orthorhombic cesium metazirconate in Cmcm was studied in DFT-r2SCAN, where its heat of formation equals -2.67 eV/atom.